formula	space group	system	theory	remark	result
La3Rh2In3	P-62m	on the lattice of Sc3Rh2In3	TM	-	density of states within about 0.2 eV of the Fermi level 0.720 states/eV per atom
tantalum germanide TaGe₂	No. 180	at a pressure of 20 GPa	hybrid DFT (HSE06)	-	density of states within about 0.2 eV of the Fermi level 0.294 states/eV per atom
Hf-Ag compound HfAg₂	No. 129	-	r2SCAN+SOC	doubtful	density of states within about 0.2 eV of the Fermi level 0.338 states/eV per atom
Cr-Mn-Ru compound CrMn₂Ru	No. 225	at the lattice parameters of CrMn₂Ni	PBEsol+SOC	doubtful: a control may not isolate what it is meant to, or may not be quite as described	density of states within about 0.2 eV of the Fermi level 0.734 states/eV per atom; largest spin moment on one atom 2.925 μB; largest orbital moment on one atom, in size 0.028 μB
rubidium lithium mercury fluoride RbLiHgF₆	No. 149	at the lattice parameters of KLiHgF₆	HSEsol	-	density of states within about 0.2 eV of the Fermi level 0.857 states/eV per atom
Ni-Al compound NiAl	No. 156	-	DFT (r2SCAN)	-	density of states within about 0.2 eV of the Fermi level 0.554 states/eV per atom; Drude plasma energy (mean over directions) 4.140 eV; Drude plasma energy (in the basal plane) 4.171 eV; Drude plasma energy (along c) 4.076 eV; resistivity times mean free path, ρλ (mean over directions) 12.64 10⁻¹⁶ Ω m²; resistivity times mean free path, ρλ (in the basal plane) 11.50 10⁻¹⁶ Ω m²
CaCu5	F-43m	on the lattice of LaCu5	optB86b-vdW	-	density of states within about 0.2 eV of the Fermi level 0.479 states/eV per atom
V2AlC	R-3m	-	DFT (r2SCAN)	-	density of states within about 0.2 eV of the Fermi level 0.859 states/eV per atom; mean Fermi velocity 2.480 10⁵ m/s
orthorhombic OsB2	Pmmn	+2% biaxial strain in the (001) plane	HSEsol	-	density of states within about 0.2 eV of the Fermi level 0.134 states/eV per atom; energy relative to the unstrained cell 16.00 meV/atom; mean in-plane stress, positive in tension 13.70 GPa
V-Sn compound V₂Sn	No. 139	-	DFT (LDA)	-	density of states within about 0.2 eV of the Fermi level 0.643 states/eV per atom; mean Fermi velocity 3.420 10⁵ m/s
Sr-Mg-Cu-Ga compound SrMgCu₂Ga₂	No. 164	at the lattice parameters of SrMgAu₂Ga₂	hybrid DFT (HSE06)	-	density of states within about 0.2 eV of the Fermi level 0.346 states/eV per atom
Cs-In compound CsIn₂	No. 74	-	DFT (LDA)	-	density of states within about 0.2 eV of the Fermi level 0.813 states/eV per atom
barium cadmium platinum silicide BaCd₂PtSi	No. 107	-	r2SCAN-L	-	density of states within about 0.2 eV of the Fermi level 0.429 states/eV per atom
rutile-type IrO₂	-	(110) in-plane biaxial strain of -3.6%	mBEEF	-	density of states within about 0.2 eV of the Fermi level 0.444 states/eV per atom
Ba-Cu-Al compound BaCuAl₂	No. 166	-	AM05	-	density of states within about 0.2 eV of the Fermi level 0.784 states/eV per atom; mean Fermi velocity 4.147 10⁵ m/s
Zn-La-Sn compound ZnLaSn	No. 139	at the lattice parameters of MgLaSn	hybrid DFT (HSE06)	doubtful: the average over energy may be far from the value at the Fermi level itself, and can even change the other way	density of states within about 0.2 eV of the Fermi level 0.325 states/eV per atom
scandium tin carbide Sc₆Sn₂C	No. 164	-	DFT (PBEsol)	-	density of states within about 0.2 eV of the Fermi level 1.260 states/eV per atom; shear modulus (Hill average) 50.71 GPa; Young's modulus (Hill average) 125.1 GPa; elastic constant C11 155.9 GPa; elastic constant C12 41.93 GPa; elastic constant C13 40.41 GPa
Al2B	R-3m	-	DFT (PBEsol)	-	density of states within about 0.2 eV of the Fermi level 0.270 states/eV per atom; Drude plasma energy (mean over directions) 9.280 eV; Drude plasma energy (in the basal plane) 9.511 eV; Drude plasma energy (along c) 8.801 eV; resistivity times mean free path, ρλ (mean over directions) 7.357 10⁻¹⁶ Ω m²; resistivity times mean free path, ρλ (in the basal plane) 7.088 10⁻¹⁶ Ω m²
V₂CSn	No. 194	at the lattice parameters of V₂CGe	hybrid DFT (HSE06)	-	density of states within about 0.2 eV of the Fermi level 0.436 states/eV per atom
ordered Ge₀.₅Sn₀.₅S₁.₅Te₀.₅	No. 156	(0001) in-plane biaxial strain of -0.5%	rev-vdW-DF2	-	density of states within about 0.2 eV of the Fermi level 0.427 states/eV per atom; energy relative to the unstrained cell 0.371 meV/atom; mean in-plane stress, positive in tension -0.453 GPa
Cu-Ni compound Cu₃Ni	No. 25	at the lattice parameters of Cu₃Al	DFT (LDA)	-	density of states within about 0.2 eV of the Fermi level 0.475 states/eV per atom; mean Fermi velocity 4.725 10⁵ m/s
LaY2HfO	P4/mmm	-	SCAN+rVV10	-	density of states within about 0.2 eV of the Fermi level 0.985 states/eV per atom
Hf-Ta-In compound HfTaIn₄	No. 123	(001) in-plane biaxial strain of +2%	WC+SOC	-	density of states within about 0.2 eV of the Fermi level 0.529 states/eV per atom
Co-Ni-Ga compound CoNi₂Ga₃	No. 123	at a pressure of 8 GPa	hybrid DFT (HSE06)	-	density of states within about 0.2 eV of the Fermi level 0.233 states/eV per atom